Calculated properties

Within r2SCAN+U+rVV10, Tl2BaO2 (space group R-3m) is found to have a B0 of 38 GPa.
Within LDA, BaNi12B6 (space group R-3m) is found to have a B0 of 199 GPa.
Within r²SCAN, Zr3Zn3O (space group Fd-3m) is found to have a B0 of 134 GPa.
UIrSi (space group Pnma) was studied in r2SCAN+rVV10, where its B0 equals 169 GPa.
HfSnO4 (space group Cmmm) was studied in r²SCAN, where its B0 equals 216 GPa.
Within r²SCAN, SrCr10O15 (space group Cmce) is found to have a B0 of 174 GPa.
Ag2BeSiS4 (space group Pc) was studied in r2SCAN+rVV10, where its B0 equals 77 GPa.
Within r²SCAN, YCrTeO6 (space group P-31c) is found to have a B0 of 162 GPa.
Cr3Al (space group Pm-3n) was studied in r²SCAN, where its B0 equals 88 GPa.
PbBrF (space group P4/nmm) was studied in r2SCAN+rVV10, where its B0 equals 49 GPa.
Within r²SCAN, Lu7Nb8MoC16 (space group P-1) is found to have a B0 of 232 GPa.
InTe2Se (space group P2_1/c) was studied in r2SCAN+rVV10, where its B0 equals 23 GPa.
Within r²SCAN, HfPdGe (space group P2_1/m) is found to have a B0 of 169 GPa.
Mg2ZnS3 (space group Fdd2) was studied in r²SCAN, where its B0 equals 65 GPa.
Zr3SnO7 (space group P21) was studied in r²SCAN, where its B0 equals 132 GPa.
Within r²SCAN, Cs3ScSe3 (space group P2_1/c) is found to have a B0 of 15 GPa.
La2Zn3Ga5 (space group P-4m2) was studied in r²SCAN, where its B0 equals 79 GPa.
Hf3NbMn8 (space group P3m1) (spin-unpolarized) was studied in r²SCAN, where its B0 equals 232 GPa.
Within r2SCAN+rVV10, Mg2CdSe3 (space group C2/m) is found to have a B0 of 70 GPa.
Within LDA, ZrBi (space group Cmcm) is found to have a B0 of 100 GPa.
CsCl-type IrAl was studied in r²SCAN, where its B0 equals 252 GPa.
Within r²SCAN, Y2Co5B4 (space group Fmmm) is found to have a B0 of 192 GPa.
RbYO2 (space group R-3m) was studied in r2SCAN+rVV10, where its B0 equals 91 GPa.
Within r²SCAN, Ca2Pd3 (space group Cmce) is found to have a B0 of 76 GPa.